According to DFT (PBE), NdThAs2S2 in P4mm has a formation energy per atom of -1.6 eV per atom.